| crystal | symmetry | system | theory | remark | electron effective mass m* [m_e] |
|---|---|---|---|---|---|
| Cd1 Hg1 Mg1 S3 | P3m1, trigonal | on the lattice of MgHgZnS3 | PBEsol | - | 0.12 |
| Be1 Cd3 Se1 Te3 | Amm2, orthorhombic | - | PBEsol | - | 0.09 |
| carbon ditelluride | Pa-3, cubic | - | r²SCAN+rVV10 | doubtful: the result may have an error that comes from the set-up or the analysis | 1.89 |
| CBr3F3Si | C2/m | on the lattice of CCl3F3Si | rVV10 | - | 1.25 |
| Ag1 Ca1 F1 Te1 | P4/nmm, tetragonal | - | HSE06 | - | 0.24 |
| zinc orthotitanate | P4_322, tetragonal | -1.5% biaxial strain in the (001) plane | r2SCAN | - | 1.82 |
| Be1 S3 Se2 Zn4 | R3m, rhombohedral | - | r2SCAN | - | 0.19 |
| Cs1 Hg1 Se3 Y1 | Cmcm, orthorhombic | +0.75% uniaxial strain along [010] | r2SCAN | - | 0.27 |